DFT results

r2SCAN run on AlSiO3 (space group P-31m), (10-10) surface, 8.2 Å film finished: calculated smallest valence-to-conduction band gap at the same k-point = 4.369 eV
r2SCAN run on rhombohedral ordered In3Se1.5S2.5 (space group R3m, No. 160), cadmium at the indium position (Cd_In) (next to 4 S), 1 in 12 finished: unit-cell edge length a = 7.922 Å, c-axis lattice parameter = 19.58 Å, mean dopant–neighbour distance over the 4 closest atoms = 2.587 Å, change in cell volume per atom = -0.609 %
r2SCAN run on tetragonal V6WMn (space group P4/mmm, No. 123) finished: mean atomic volume = 13.1 Å^3/atom
PBEsol run on tetragonal LaAu4Ag2 (space group I4/mmm, No. 139) finished: elastic stiffness constant C33 = 197.6 GPa, elastic stiffness constant C44 = 20.70 GPa, Poisson's ratio (Voigt–Reuss–Hill average) = 0.390
PBEsol run on Mg2Cd2ZnS5 (space group Imm2), Cl substituting for S (site 5 of 5), 1 in 15 finished: calculated maximum bandgap in the neighbourhood of the Fermi energy = 1.697 eV, calculated occupied-unoccupied gap = 0.000 eV
HISS run on monoclinic In3Ga2P3Sb2 (space group Cm, No. 8), (010)-oriented surface, 6.3 Å film finished: IP = 5.60 eV
r2SCAN+D3(BJ) run on GaAlSeS (space group P3m1), sheet, 1 layer finished: average electron effective mass = 0.53 m₀
PET-OMAD-S (machine-learned potential) run on orthorhombic KGa3 (space group F222, No. 22), germanium at the gallium position (Ge_Ga) (6-fold site), 1 in 18 finished: energy of substitution = 0.28 eV
PBEsol run on orthorhombic TaNb2W2Mo (space group Cmmm, No. 65), (010)-oriented surface, 11.4 Å film finished: density of states within about 0.2 eV of the Fermi energy = 0.809 states/eV per atom
LDA run on tetragonal Nb2Mo (space group I4/mmm, No. 139), (001)-oriented surface, 14.6 Å film finished: E_vac − E_F = 3.41 eV
HSE06 run on monoclinic ZrVSe4 (space group P21, No. 4), (100)-oriented surface, 11.1 Å film finished: calculated band gap E_g = 0.00 eV
r2SCAN run on tetragonal yttrium nickel borocarbide (space group I4/mmm, No. 139) finished: mean atomic volume = 10.7 Å^3/atom
PBEsol run on LaAgCu, thin (110)-oriented layer, about 8 Å thick (on the ordered crystal's own axes) finished: E_vac − E_F = 2.47 eV
r2SCAN run on In5AlAs6 (space group P3m1), neutral In vacancy (site 4 of 5), 36-atom cell, from the pure elements finished: formation energy E_f = 3.78 eV
PBEsol run on rhombohedral Hf2Zr2WC5 (space group R3m, No. 160), sodium at the hafnium position (Na_Hf) (site 2 of 2), 1 in 6 finished: energy of substitution = 7.28 eV
PBEsol run on rhombohedral HNiOF (space group R3m, No. 160) finished: calculated maximum bandgap in the neighbourhood of the Fermi energy = 1.052 eV, calculated occupied-unoccupied gap = 1.052 eV
PBEsol run on monoclinic Co2Pt2Ni5 (space group C2/m, No. 12) finished: mean atomic volume = 11.6 Å^3/atom
PBEsol run on CaFe2SiP, thin (100)-oriented layer, about 8 Å thick finished: unit-cell edge length a = 3.852 Å, b = 9.582 Å, mean nearest-neighbour (NN) spacing = 2.348 Å, thickness excluding van der Waals radii = 5.972 Å
r2SCAN run on ReMo2WB8 (space group Pm) finished: density of states within about 0.4 eV of the Fermi energy = 0.242 states/eV per atom, E_mix (ref. MoWB4 and ReMoB4, both R3m) = -6.767 meV atom⁻¹
SCAN+rVV10 run on YScInN3 (space group Pmmn), (010) surface, 11.8 Å film (remark: doubtful: it includes the strain energy of another functional's geometry) finished: surface energy γ = 1.20 J m⁻²
r2SCANh+SOC run on Hg5ZnS6 (space group P3m1) finished: calculated maximum bandgap in the neighbourhood of the Fermi energy = 0.549 eV, calculated occupied-unoccupied gap = 0.549 eV
vdW-DF-cx run on Cs2Sr2AsBi (space group P4mm), Sn substituting for Bi, 1 in 4 (remark: doubtful: it includes the strain energy of another functional's geometry) finished: energy of substitution = 1.54 eV
BLYP run on rhombohedral MnIn2HfO6 (space group R3, No. 146), neutral indium vacancy (V_In) (site 2 of 2), 40-atom cell finished: M_tot per cell = 17 μ_B, maximum atom-resolved spin moment = 4.413 μ_B
HSE06 run on tetragonal HfGeS (space group P4/nmm, No. 129) finished: calculated occupied-unoccupied gap = 0.000 eV